{"formula": "amorphous InGaZnO4 of low density (5.53 g/cm³)", "case": "O atom (bonded to 1 In, 1 Ga and 2 Zn at 2.00 to 2.15 Å), defect-free, quenched sample 5", "xc": "LAK on r²SCAN geometries", "remark": "such values missed their lab check; a learned potential made the glass", "quadrupole coupling C_Q of ¹⁷O [MHz]": 2.49}
{"formula": "amorphous In-Ga-Zn oxide (In:Ga:Zn = 2:1:1)", "case": "O atom (neighbours Ga at 1.84 Å (which has 4 O), Zn at 1.94 Å (3 O), In at 2.10 Å (6 O); 2.87 Å from the defect) at interstitial H (charge -1; as H on metal; nearest metals Zn at 1.6 Å, Zn at 1.7 Å, In at 2.6 Å, Ga at 2.9 Å and Zn at 3.2 Å)", "xc": "LAK on r²SCAN geometries", "remark": "such values missed their lab check; a learned potential made the glass; usually not the lowest form at this charge; includes a lasting rearrangement of the glass; the sign means little, as η is near 1", "quadrupole coupling C_Q of ¹⁷O [MHz]": 3.93, "field-gradient asymmetry η": 0.98}
{"formula": "amorphous multicomponent oxide with In, Ga and Zn cations in a mole ratio of 1:1:2", "case": "O atom (bonded to 1 In, 1 Ga and 2 Zn; 3.80 Å from the defect) at interstitial H (charge +1; as a hydroxyl; nearest metals Zn at 2.3 Å, Ga at 2.4 Å, Ga at 2.7 Å, Zn at 2.9 Å and Zn at 3.1 Å)", "xc": "r²SCAN", "remark": "such values missed their lab check; a learned potential made the glass; includes a lasting rearrangement of the glass", "quadrupole coupling C_Q of ¹⁷O [MHz]": -2.31, "field-gradient asymmetry η": 0.64}
{"formula": "amorphous In-Zn-O with In:Zn = 1:5", "case": "O atom (bonded to 4 Zn; 3.03 Å from the defect) at interstitial H (charge -1; as H on metal; nearest metals Zn at 1.6 Å, Zn at 1.9 Å, Zn at 2.4 Å, Zn at 2.4 Å and Zn at 2.9 Å)", "xc": "HSE06 on r²SCAN geometries", "remark": "such values missed their lab check; a learned potential made the glass; usually not the lowest form at this charge", "quadrupole coupling C_Q of ¹⁷O [MHz]": -3.16}